Computed values

Q: What does HSE06-D3(BJ) on r²SCAN+rVV10 geometries give for a lone H₂ molecule on free-standing monolayer 1H-MoS₂ with a hole of one ring made by removing three Mo and three S columns (in its physisorption well) (remark: the molecule can also react with the sheet)?
A: The size of the largest atomic moment that opposes the main one (in its PAW sphere) is 0.53 μB, the size of the largest atomic moment (in its PAW sphere) is 0.62 μB and the computed gap between the filled and empty levels at Γ (in a periodic sheet of 72 atoms) is 0.88 eV.

Task: estimate the r²SCAN+rVV10 result for H/h-BN (one atom on a free-standing monolayer with a single B vacancy) (where it lands).
Answer: size of the largest atomic moment that opposes the main one (in its PAW sphere) 0.60 μB and size of the largest atomic moment (in its PAW sphere) 0.60 μB